Simulation summary

formula; symmetry; method; ΔHf [eV atom⁻¹]
Ca2ZnIn3; Pmm2; r2SCAN meta-GGA; -0.49
GaRh2LaP; P4/nmm; r2SCAN meta-GGA; -1.08
C10H12ClNO; P-1; r2SCAN+rVV10; -0.20
W5Nb2Ta; I4/mmm; r2SCAN meta-GGA; -0.06
TlBaTaS4; Pnma; r2SCAN+rVV10; -1.44
PuFeSrO6; P-31c; r2SCAN+U; -2.48
NbTaTe4; P-6m2; r2SCAN+rVV10; -0.47
CuLiRbBr4; P-1; r2SCAN+rVV10; -1.21
Rh6VGe; P4/mmm; r2SCAN meta-GGA; -0.35
InSc2Na3O6; C2/m; r2SCAN meta-GGA; -2.68
Zn5Pd6Hf; Cmmm; r2SCAN meta-GGA; -0.61
Zn3Rb2GeP4; C222; r2SCAN meta-GGA; -0.41
EuCdSn; P63mc; r2SCAN meta-GGA; -0.65
HgNaRb2F6; I4/mmm; r2SCAN meta-GGA; -2.35
ZnZr(SO4)3; R3c; r2SCAN meta-GGA; -1.88
Ag3GeI2F6; C2/m; r2SCAN meta-GGA; -1.56
Co3ZrP2; C2/m; r2SCAN meta-GGA; -0.84
Rb2HgGa2Cl6; P-1; r2SCAN+rVV10; -1.53
Re2SCl12; P2_1/m; r2SCAN+rVV10; -0.75
Ga3Ir4HfY2; P-4m2; r2SCAN meta-GGA; -0.85
Mn2O3Br; Pnma; r2SCAN+U; -1.55
CsBa2VCl8; P2/m; r2SCAN+U+rVV10; -2.33
IrRh2Mg5; I4/mmm; r2SCAN meta-GGA; -0.36
Ga3Mg5; I4/mcm; r2SCAN meta-GGA; -0.13